Calculated properties

Within DFT-HSE06, a Mo-for-Al substitution in amorphous Al2O3 (mean across sites) (remark: this method failed its lab check; a learned potential made the glass) is found to have an effective U for charge state +2 of 1.42 eV, an effective U for charge state +1 of 0.93 eV and an effective U for charge state 0 of 1.68 eV.
Within DFT-HSE06, an Os-for-Si substitution in amorphous Si4N2O5 (mean across sites) (remark: this method failed its lab check in oxides; a learned potential made the glass; HSE06 spreads holes too much in silica) is found to have an effective U for charge state +1 of 1.85 eV, an effective U for charge state 0 of 1.53 eV and an effective U for charge state -1 of 1.30 eV.